First-principles data

compound & symmetry & system & method & remark & result & experiment \\
\hline
rock-salt HfC & Fm-3m & - & LDA & - & density of states within about 0.4 eV of the Fermi level 0.151 states/eV per atom & - \\
La$_{3}$Cd$_{2}$Hg & No. 164 & - & LDA & - & density of states within about 0.4 eV of the Fermi level 1.067 states/eV per atom & - \\
Sn$_{4}$SbAs$_{3}$ & No. 221 & - & AM05 & doubtful & density of states within about 0.4 eV of the Fermi level 0.368 states/eV per atom & - \\
D022 TaAl3 & I4/mmm & - & PBEsol & - & density of states within about 0.4 eV of the Fermi level 0.188 states/eV per atom; shear modulus (Hill average) 109.4 GPa; Young's modulus (Hill average) 260.2 GPa; elastic constant C11 259.9 GPa; elastic constant C12 103.4 GPa; elastic constant C13 59.22 GPa & - \\
B1 LuS & - & - & PBEsol & - & density of states within about 0.4 eV of the Fermi level 0.377 states/eV per atom & - \\
TiN & - & - & r²SCAN & - & density of states within about 0.4 eV of the Fermi level 0.408 states/eV per atom; Drude plasma energy (mean over directions) 7.863 eV; resistivity times mean free path, ρλ (mean over directions) 6.006 10⁻¹⁶ Ω m² & plasma energy 7 eV \\
Li$_{5}$Mg$_{3}$ & No. 65 & - & LDA & - & density of states within about 0.4 eV of the Fermi level 0.451 states/eV per atom; shear modulus (Hill average) 12.05 GPa; Young's modulus (Hill average) 31.11 GPa; highest zone-centre vibration of the computed cell 345.6 cm⁻¹; Poisson's ratio (Hill average) 0.291; longitudinal speed of sound in a polycrystal 5.892 km/s & - \\
HfTa$_{3}$C$_{4}$ & No. 221 & - & TPSS & - & density of states within about 0.4 eV of the Fermi level 0.281 states/eV per atom & - \\
Pt$_{3}$Cd & No. 221 & - & LAK & - & density of states within about 0.4 eV of the Fermi level 0.764 states/eV per atom & - \\
Rb3W & Fm-3m & - & r²SCAN & doubtful & density of states within about 0.4 eV of the Fermi level 2.300 states/eV per atom & - \\
AlCu & No. 123 & - & LDA & - & density of states within about 0.4 eV of the Fermi level 0.289 states/eV per atom & - \\
RuC$_{2}$ & No. 59 & keeping the RuB$_{2}$ lattice & vdW-DF & - & density of states within about 0.4 eV of the Fermi level 0.434 states/eV per atom & - \\
LaPb$_{3}$Te$_{4}$ & No. 221 & - & PBEsol & doubtful & density of states within about 0.4 eV of the Fermi level 0.481 states/eV per atom; energy of mixing from LaTe and PbTe in the Fm-3m structure 40.18 meV/atom & - \\
cubic NbC & - & - & PBEsol & - & density of states within about 0.4 eV of the Fermi level 0.361 states/eV per atom; Drude plasma energy (mean over directions) 7.575 eV; resistivity times mean free path, ρλ (mean over directions) 7.088 10⁻¹⁶ Ω m² & - \\
YHf$_{2}$B$_{6}$ & No. 166 & - & PBE & - & density of states within about 0.4 eV of the Fermi level 0.171 states/eV per atom & - \\
AlB2-type TiB$_{2}$ & No. 191 & - & r²SCAN & - & density of states within about 0.4 eV of the Fermi level 0.123 states/eV per atom & - \\
bcc V & - & - & LDA & - & density of states within about 0.4 eV of the Fermi level 1.511 states/eV per atom & - \\
Sc4S3N & Pm-3m & - & PBEsol & - & density of states within about 0.4 eV of the Fermi level 0.382 states/eV per atom; highest zone-centre vibration of the computed cell 398.8 cm⁻¹ & - \\
ScPt & No. 166 & - & AM05 & - & density of states within about 0.4 eV of the Fermi level 0.639 states/eV per atom & - \\
B2 YZn & Pm-3m & - & PBE & doubtful & density of states within about 0.4 eV of the Fermi level 0.918 states/eV per atom & - \\
bcc Na & - & - & PBEsol & - & density of states within about 0.4 eV of the Fermi level 0.467 states/eV per atom; shear modulus (Hill average) 2.82 GPa; Young's modulus (Hill average) 7.56 GPa; elastic constant C11 8.86 GPa; elastic constant C12 7.42 GPa; elastic constant C44 6.36 GPa & shear modulus 2.53 GPa (bcc, 298 K), Young's modulus 6.8 GPa (bcc, 298 K), C11 7 GPa (bcc, single crystal, 298 K), C12 6.1 GPa (bcc, single crystal, 298 K), C44 4.3 GPa (single crystal, 298 K) \\
Ga$_{4}$Sb$_{3}$P & No. 215 & - & PBEsol & - & density of states within about 0.4 eV of the Fermi level 0.040 states/eV per atom; shear modulus (Hill average) 34.12 GPa; Young's modulus (Hill average) 85.46 GPa; highest zone-centre vibration of the computed cell 306.5 cm⁻¹; energy of mixing from GaSb and GaP in the F-43m structure 48.28 meV/atom; Poisson's ratio (Hill average) 0.252 & - \\
fcc Ru & - & - & r²SCAN & - & density of states within about 0.4 eV of the Fermi level 1.051 states/eV per atom & - \\
SrCaPd$_{4}$P$_{4}$ & No. 65 & - & LDA & - & density of states within about 0.4 eV of the Fermi level 0.372 states/eV per atom; energy of mixing from SrPd2P2 and CaPd2P2 in the I4/mmm structure 3.360 meV/atom & - \\